At the DFT (r2SCAN) level, La3Rh4Sb4 (space group No. 71) shows a (ρλ)_max (worst transport axis) of 44.1 ×10⁻¹⁶ Ω m².

At the DFT (r2SCAN) level, Ca3Pt8Ga (space group No. 160) shows a 5d orbital population per Pt atom (occupied states) of 9.1, a Pt 5d-band center vs. EF (occupied states) of -3.34 eV, a 4s orbital population per Ga atom (occupied states) of 1.6, a Ga 4s-band center vs. EF (occupied states) of -5.57 eV, a 4p orbital population per Ga atom (occupied states) of 2.0 and a Ga 4p-band center vs. EF (occupied states) of -3.91 eV.

According to hybrid DFT (HSE06), C15H17ClCuN2O2 (space group No. 2) has a magnitude of the largest Cu magnetic moment within atomic spheres of 0.69 μB.

At the DFT (r2SCAN) level, Ca2MgScSe4 (space group P2/m) shows a Bader volume averaged over Ca sites of 13.6 Å^3, a Bader volume averaged over Mg sites of 6.2 Å^3, a Bader volume averaged over Sc sites of 11.8 Å^3 and a Bader volume averaged over Se sites of 34.7 Å^3.